DFT results

According to r2SCAN meta-GGA, OsPS (P2_1/c) has a mass per unit volume of 9.23 g cm⁻³, a signed distance to the hull of all other phases (positive above) of 74 meV/atom and a cohesive energy (E_coh) of 5.39 eV atom⁻¹. Experimentally, it has a density of 9.24 g/cm³ (arsenopyrite type, 298 K, X-ray density).

According to r2SCAN meta-GGA, MgNiAs (P4/nmm) has a mass per unit volume of 5.68 g cm⁻³, a signed distance to the hull of all other phases (positive above) of 10 meV/atom, a cohesive energy (E_coh) of 3.59 eV atom⁻¹ and a DOS at E_F of 0.51 per eV per atom.

According to r2SCAN meta-GGA, TiNi2Si2 (I4/mmm) has a mass per unit volume of 5.78 g cm⁻³, a cohesive energy (E_coh) of 5.31 eV atom⁻¹ and a DOS at E_F of 0.71 per eV per atom.

At the r2SCAN+D4 level, ZrGeTe4 (Cmc2_1) shows a mass per unit volume of 6.14 g cm⁻³ and a signed distance to the hull of all other phases (positive above) of -34 meV/atom.

According to r2SCAN+rVV10, Na2PdCl6 (P-31m) has a mass per unit volume of 2.93 g cm⁻³, a signed distance to the hull of all other phases (positive above) of 110 meV/atom and a cohesive energy (E_coh) of 2.84 eV atom⁻¹.

According to r2SCAN meta-GGA, Na2Cr2O7 (C2/m) has a mass per unit volume of 2.71 g cm⁻³, a signed distance to the hull of all other phases (positive above) of -21 meV/atom and a cohesive energy (E_coh) of 4.59 eV atom⁻¹. Experiment gives Na2Cr2O7 (P-1) a density of 2.52 g/cm³ (286 K) and a cohesive energy of 4.4572 eV per atom (298 K).

According to r2SCAN+rVV10, K2Be2TeS4 (C2/m) has a mass per unit volume of 2.79 g cm⁻³, a signed distance to the hull of all other phases (positive above) of 76 meV/atom and a cohesive energy (E_coh) of 3.74 eV atom⁻¹.

At the r2SCAN meta-GGA level, AgCdVO4 (Cc) shows a mass per unit volume of 5.66 g cm⁻³, a signed distance to the hull of all other phases (positive above) of 34 meV/atom and a cohesive energy (E_coh) of 4.58 eV atom⁻¹.

At the r2SCAN meta-GGA level, PbBiO2I (I4mm) shows a mass per unit volume of 8.42 g cm⁻³, a signed distance to the hull of all other phases (positive above) of 17 meV/atom and a cohesive energy (E_coh) of 3.62 eV atom⁻¹.

At the r2SCAN+rVV10 level, Na2TlSbS3 (P213) shows a mass per unit volume of 4.52 g cm⁻³, a signed distance to the hull of all other phases (positive above) of -7 meV/atom and a cohesive energy (E_coh) of 3.23 eV atom⁻¹.

At the r2SCAN meta-GGA level, SrCa3Pt (Pm-3m) shows a mass per unit volume of 3.58 g cm⁻³, a signed distance to the hull of all other phases (positive above) of 38 meV/atom, a cohesive energy (E_coh) of 3.22 eV atom⁻¹ and a DOS at E_F of 0.64 per eV per atom.

At the r2SCAN meta-GGA level, rock-salt SnSb (Fm-3m) shows a mass per unit volume of 6.92 g cm⁻³, a signed distance to the hull of all other phases (positive above) of 40 meV/atom, a cohesive energy (E_coh) of 2.88 eV atom⁻¹ and a DOS at E_F of 0.38 per eV per atom. When it is measured, the density is 6.94 g/cm³ (B1).

According to r2SCAN meta-GGA, ThRhSb (F-43m) has a mass per unit volume of 10.07 g cm⁻³, a signed distance to the hull of all other phases (positive above) of -118 meV/atom and a cohesive energy (E_coh) of 5.82 eV atom⁻¹.

At the r2SCAN meta-GGA level, MoGa2Al3 (P6322) shows a mass per unit volume of 5.74 g cm⁻³, a signed distance to the hull of all other phases (positive above) of 88 meV/atom, a cohesive energy (E_coh) of 3.83 eV atom⁻¹ and a DOS at E_F of 0.15 per eV per atom.

At the r2SCAN meta-GGA level, K2CdCl2F2 (I4/mmm) shows a mass per unit volume of 3.21 g cm⁻³, a signed distance to the hull of all other phases (positive above) of -19 meV/atom and a cohesive energy (E_coh) of 3.39 eV atom⁻¹.

At the r2SCAN+rVV10 level, PSF3 (P-3m1) shows a mass per unit volume of 1.92 g cm⁻³, a signed distance to the hull of all other phases (positive above) of 17 meV/atom and a cohesive energy (E_coh) of 3.97 eV atom⁻¹.

At the r2SCAN meta-GGA level, LiY2Si2 (P4/mbm) shows a mass per unit volume of 3.71 g cm⁻³, a signed distance to the hull of all other phases (positive above) of 55 meV/atom, a cohesive energy (E_coh) of 4.54 eV atom⁻¹ and a DOS at E_F of 0.58 per eV per atom.

At the r2SCAN+rVV10 level, LiNO3 (R-3c) shows a mass per unit volume of 2.49 g cm⁻³, a signed distance to the hull of all other phases (positive above) of -278 meV/atom and a cohesive energy (E_coh) of 4.08 eV atom⁻¹. In experiments on it, the density is 2.38 g/cm³ (298 K).

According to r2SCAN+rVV10, NaNH2 (C2/m) has a mass per unit volume of 1.79 g cm⁻³, a signed distance to the hull of all other phases (positive above) of 44 meV/atom and a cohesive energy (E_coh) of 3.04 eV atom⁻¹. Experiment gives NaNH2 (Fddd) a density of 1.39 g/cm³ (298 K).

At the r2SCAN meta-GGA level, RbKCdSiS4 (I-4) shows a mass per unit volume of 3.02 g cm⁻³.

At the r2SCAN+rVV10 level, NbOF3 (Cmcm) shows a mass per unit volume of 4.30 g cm⁻³ and a cohesive energy (E_coh) of 5.75 eV atom⁻¹.

At the r2SCAN meta-GGA level, weberite-type La3TaO7 (Cmcm) shows a mass per unit volume of 7.14 g cm⁻³, a signed distance to the hull of all other phases (positive above) of -52 meV/atom and a cohesive energy (E_coh) of 7.25 eV atom⁻¹.

According to DFT (PBEsol), CsCl-type MgRh has a mass per unit volume of 7.21 g cm⁻³ and a DOS at E_F of 0.57 per eV per atom.

According to r2SCAN meta-GGA, Ti2Se2S (R-3m) has a mass per unit volume of 4.79 g cm⁻³, a cohesive energy (E_coh) of 4.86 eV atom⁻¹ and a DOS at E_F of 0.412 per eV per atom.

At the r2SCAN meta-GGA level, LiGa2 (F-43m) shows a mass per unit volume of 4.56 g cm⁻³, a cohesive energy (E_coh) of 2.65 eV atom⁻¹ and a DOS at E_F of 0.333 per eV per atom.

At the r2SCAN meta-GGA level, Cs4(N3)3Br (P4/mbm) shows a mass per unit volume of 3.58 g cm⁻³, a signed distance to the hull of all other phases (positive above) of 1 meV/atom and a cohesive energy (E_coh) of 3.82 eV atom⁻¹.

At the r2SCAN+rVV10 level, BaB2O4 (C2) shows a mass per unit volume of 3.83 g cm⁻³ and a cohesive energy (E_coh) of 6.66 eV atom⁻¹. Measurements on BaB2O4 (β, R3c) find a density of 3.849 g/cm³.

According to DFT (PBE), ScZr2Sn (P4/mmm) has a mass per unit volume of 6.43 g cm⁻³, a signed distance to the hull of all other phases (positive above) of 48 meV/atom, a cohesive energy (E_coh) of 5.30 eV atom⁻¹ and a DOS at E_F of 1.38 per eV per atom.

According to r2SCAN meta-GGA, Li2SrMg2P (Cmcm) has a mass per unit volume of 2.28 g cm⁻³, a cohesive energy (E_coh) of 2.48 eV atom⁻¹ and a DOS at E_F of 0.201 per eV per atom.

According to r2SCAN+rVV10, Pt3Bi2Te2 (R-3m) has a mass per unit volume of 12.24 g cm⁻³, a signed distance to the hull of all other phases (positive above) of 36 meV/atom, a cohesive energy (E_coh) of 4.37 eV atom⁻¹ and a DOS at E_F of 0.39 per eV per atom.

At the r2SCAN meta-GGA level, SrCdS2 (R-3m) shows a mass per unit volume of 4.64 g cm⁻³.

At the r2SCAN+rVV10 level, SrPr2Pt3 (Cmcm) shows a mass per unit volume of 10.69 g cm⁻³, a signed distance to the hull of all other phases (positive above) of 14 meV/atom and a DOS at E_F of 0.50 per eV per atom.